First-principles data

- W3Mo2Cl15 (C2/m): r²SCAN+U+rVV10 largest site-resolved magnetic moment 2.13 μ_B, saturation magnetization 0.00 T, energy gain of the FM state over the most stable alternative spin configuration -34 meV per magnetic atom
- Br3Mn (Fddd): r²SCAN+rVV10 largest site-resolved magnetic moment 3.73 μ_B, saturation magnetization 0.00 T, energy gain of the FM state over the most stable alternative spin configuration -24 meV per magnetic atom
- MnN2Na (I-42d): r²SCAN largest site-resolved magnetic moment 1.46 μ_B, saturation magnetization 0.00 T, absolute value of the spin polarization at E_F 0.0 %, energy gain of the FM state over the most stable alternative spin configuration -20.6 meV per magnetic atom
- AlCeIr (Pnma): r²SCAN (remark: the magnetic order is undecided) largest site-resolved magnetic moment 0.56 μ_B, saturation magnetization 0.00 T, absolute value of the spin polarization at E_F 0.0 %, energy gain of the FM state over the most stable alternative spin configuration -1 meV per magnetic atom